- BaMg2(BO3)2 (Fddd, #70): DFT-r2SCAN magnetic moment per atom 0.00 μB per atom
- KMn2AsTe (I4mm, #107): DFT-r2SCAN magnetic moment per atom 0.00 μB per atom
- TmAg4Ga (P63mc, #186): DFT-r2SCAN (remark: 4f moments left out) magnetic moment per atom 0.00 μB per atom
- CuO (P42/mmc): DFT-r2SCAN magnetic moment per atom 0.00 μB per atom
- LaCrSbO6 (P2/c, #13): r²SCAN+U (remark: the magnetic order is undecided) magnetic moment per atom 0.22 μB per atom
- TlFeCrF6 (P42/mmc): r²SCAN+U magnetic moment per atom 0.78 μB per atom
- Zr6CoHgSe (P-6, #174): DFT-r2SCAN magnetic moment per atom 0.00 μB per atom
- Cr3ReB2 (Fmm2): DFT-r2SCAN magnetic moment per atom 0.00 μB per atom